Computed values

| formula | system | method | remark | result |
|---|---|---|---|---|
| am-InGaZnO4 | O atom (neighbours Ga at 1.81 Å (which has 4 O), Ga at 1.85 Å (4 O), Zn at 2.08 Å (4 O)), defect-free, quenched sample 5, 1 eV broadening, energy scale calibrated to ZnO's measured peak | r2SCAN with a full core hole | such values missed their lab check; a learned potential made the glass | onset of the O K-edge absorption (where the cross-section reaches 0.25 Mb) 532.73 eV; centroid of the O K-edge absorption (over 528 to 548 eV) 538.51 eV; peak energy of the O K-edge absorption (the only peak) 535.7 eV |
| amorphous In-Ga-Zn oxide (In:Ga:Zn = 2:1:1) | O atom (neighbours Ga at 1.82 Å (which has 4 O), In at 2.19 Å (6 O), In at 2.34 Å (6 O), In at 2.35 Å (5 O)), defect-free, quenched sample 4, 1 eV broadening, energy scale calibrated to ZnO's measured peak | LAK with a full core hole on r2SCAN geometries | such values missed their lab check; a learned potential made the glass | onset of the O K-edge absorption (where the cross-section reaches 0.25 Mb) 532.04 eV; centroid of the O K-edge absorption (over 528 to 548 eV) 538.55 eV; peak energy of the O K-edge absorption (1st of 2 peaks) 535.4 eV; peak energy of the O K-edge absorption (2nd of 2 peaks) 540.9 eV |
| amorphous mixed oxide of indium, gallium and zinc in the atomic proportions 5:1:6 | O atom (neighbours Ga at 1.94 Å (which has 5 O), Zn at 1.99 Å (5 O), In at 2.07 Å (6 O), In at 2.20 Å (5 O)), defect-free, quenched sample 3, rearranged to a lower form, 1 eV broadening, energy scale calibrated to ZnO's measured peak | LAK with a full core hole on r2SCAN geometries | such values missed their lab check; a learned potential made the glass | onset of the O K-edge absorption (where the cross-section reaches 0.25 Mb) 532.14 eV; centroid of the O K-edge absorption (over 528 to 548 eV) 538.68 eV; peak energy of the O K-edge absorption (1st of 2 peaks) 534.2 eV; peak energy of the O K-edge absorption (2nd of 2 peaks) 535.7 eV |
| amorphous mixed oxide of indium, gallium and zinc in the atomic proportions 1:3:2 | O atom (neighbours Ga at 1.88 Å (which has 5 O), In at 2.10 Å (5 O), In at 2.18 Å (6 O)), defect-free, quenched sample 3, 1 eV broadening, energy scale calibrated to ZnO's measured peak | LAK with a full core hole on r2SCAN geometries | such values missed their lab check; a learned potential made the glass | onset of the O K-edge absorption (where the cross-section reaches 0.25 Mb) 531.76 eV; centroid of the O K-edge absorption (over 528 to 548 eV) 538.39 eV; peak energy of the O K-edge absorption (1st of 4 peaks) 533.5 eV; peak energy of the O K-edge absorption (2nd of 4 peaks) 538.0 eV; peak energy of the O K-edge absorption (3rd of 4 peaks) 540.2 eV; peak energy of the O K-edge absorption (4th of 4 peaks) 545.5 eV |
| amorphous mixed oxide of indium, gallium and zinc in the atomic proportions 4:1:1 | O atom (neighbours Zn at 1.94 Å (which has 5 O), In at 2.10 Å (6 O), In at 2.19 Å (6 O), In at 2.27 Å (6 O)), defect-free, quenched sample 4, 1 eV broadening, energy scale calibrated to ZnO's measured peak | LAK with a full core hole on r2SCAN geometries | such values missed their lab check; a learned potential made the glass | onset of the O K-edge absorption (where the cross-section reaches 0.25 Mb) 531.97 eV; centroid of the O K-edge absorption (over 528 to 548 eV) 538.43 eV; peak energy of the O K-edge absorption (1st of 2 peaks) 533.8 eV; peak energy of the O K-edge absorption (2nd of 2 peaks) 538.5 eV |
| amorphous In-Ga mixed oxide with a molar In-to-Ga ratio of 3:1 | O atom (neighbours In at 2.17 Å (which has 4 O), In at 2.20 Å (6 O), In at 2.21 Å (5 O), In at 2.42 Å (5 O); 2.63 Å from the defect) at an O vacancy (charge 0; the missing O was bonded to 3 In; nearest metals In at 1.8 Å, In at 2.2 Å, In at 2.3 Å, In at 2.8 Å and Ga at 3.8 Å), 1 eV broadening, energy scale calibrated to ZnO's measured peak | r2SCAN with a full core hole | such values missed their lab check; a learned potential made the glass | onset of the O K-edge absorption (where the cross-section reaches 0.25 Mb) 530.87 eV; centroid of the O K-edge absorption (over 528 to 548 eV) 537.80 eV; peak energy of the O K-edge absorption (1st of 4 peaks) 532.8 eV; peak energy of the O K-edge absorption (2nd of 4 peaks) 535.2 eV; peak energy of the O K-edge absorption (3rd of 4 peaks) 537.6 eV; peak energy of the O K-edge absorption (4th of 4 peaks) 544.8 eV |
| amorphous mixed oxide of indium, gallium and zinc in the atomic proportions 2:2:1 | O atom (of a hydroxyl; neighbours Zn at 1.99 Å (which has 4 O), In at 2.16 Å (6 O), In at 2.51 Å (6 O); H at 0.971 Å; 0.97 Å from the defect) at interstitial H (charge +1; as a hydroxyl; nearest metals Zn at 2.3 Å, In at 2.5 Å, Zn at 2.6 Å, In at 2.6 Å and In at 2.8 Å), 1 eV broadening, energy scale calibrated to ZnO's measured peak | r2SCAN with half a core hole | such values missed their lab check; a learned potential made the glass | onset of the O K-edge absorption (where the cross-section reaches 0.25 Mb) 533.88 eV; centroid of the O K-edge absorption (over 528 to 548 eV) 539.84 eV; peak energy of the O K-edge absorption (1st of 2 peaks) 536.9 eV; peak energy of the O K-edge absorption (2nd of 2 peaks) 540.4 eV |
| amorphous In-Ga-Zn oxide (In:Ga:Zn = 4:2:3) | O atom (neighbours Zn at 1.95 Å (which has 4 O), Ga at 1.99 Å (5 O), In at 2.10 Å (5 O)), defect-free, quenched sample 2, 1 eV broadening, energy scale calibrated to ZnO's measured peak | LAK with a full core hole on r2SCAN geometries | such values missed their lab check; a learned potential made the glass | onset of the O K-edge absorption (where the cross-section reaches 0.25 Mb) 531.10 eV; centroid of the O K-edge absorption (over 528 to 548 eV) 538.25 eV; peak energy of the O K-edge absorption (1st of 4 peaks) 536.5 eV; peak energy of the O K-edge absorption (2nd of 4 peaks) 538.9 eV; peak energy of the O K-edge absorption (3rd of 4 peaks) 543.2 eV; peak energy of the O K-edge absorption (4th of 4 peaks) 546.7 eV |
| amorphous Ga2O3 | O atom (neighbours Ga at 1.84 Å (which has 4 O), Ga at 1.86 Å (4 O), Ga at 1.91 Å (5 O)), defect-free, quenched sample 1, 1 eV broadening, energy scale calibrated to ZnO's measured peak | r2SCAN with half a core hole | such values missed their lab check; a learned potential made the glass | onset of the O K-edge absorption (where the cross-section reaches 0.25 Mb) 533.03 eV; centroid of the O K-edge absorption (over 528 to 548 eV) 539.46 eV; peak energy of the O K-edge absorption (the only peak) 539.6 eV |
| amorphous mixed oxide of indium, gallium and zinc in the atomic proportions 1:3:6 | O atom (neighbours Ga at 1.82 Å (which has 4 O), Zn at 1.97 Å (5 O), In at 2.03 Å (6 O)), defect-free, quenched sample 4, 1 eV broadening, energy scale calibrated to ZnO's measured peak | r2SCAN with a full core hole | such values missed their lab check; a learned potential made the glass | onset of the O K-edge absorption (where the cross-section reaches 0.25 Mb) 531.92 eV; centroid of the O K-edge absorption (over 528 to 548 eV) 538.66 eV; peak energy of the O K-edge absorption (1st of 3 peaks) 534.0 eV; peak energy of the O K-edge absorption (2nd of 3 peaks) 537.2 eV; peak energy of the O K-edge absorption (3rd of 3 peaks) 544.2 eV |
| amorphous mixed oxide of indium, gallium and zinc in the atomic proportions 10:1:1 | O atom (neighbours Zn at 1.97 Å (which has 4 O), In at 2.09 Å (5 O), In at 2.20 Å (6 O), In at 2.20 Å (6 O)), defect-free, quenched sample 2, 1 eV broadening, energy scale calibrated to ZnO's measured peak | LAK with a full core hole on r2SCAN geometries | such values missed their lab check; a learned potential made the glass | onset of the O K-edge absorption (where the cross-section reaches 0.25 Mb) 532.04 eV; centroid of the O K-edge absorption (over 528 to 548 eV) 538.43 eV; peak energy of the O K-edge absorption (1st of 2 peaks) 534.1 eV; peak energy of the O K-edge absorption (2nd of 2 peaks) 539.3 eV |
| amorphous mixed oxide of indium, gallium and zinc in the atomic proportions 1:1:2 | O atom (neighbours Zn at 1.91 Å (which has 4 O), Zn at 1.93 Å (4 O), In at 2.09 Å (6 O)), defect-free, quenched sample 3, 1 eV broadening, energy scale calibrated to ZnO's measured peak | LAK with a full core hole on r2SCAN geometries | such values missed their lab check; a learned potential made the glass | onset of the O K-edge absorption (where the cross-section reaches 0.25 Mb) 531.80 eV; centroid of the O K-edge absorption (over 528 to 548 eV) 538.02 eV; peak energy of the O K-edge absorption (1st of 2 peaks) 534.2 eV; peak energy of the O K-edge absorption (2nd of 2 peaks) 537.3 eV |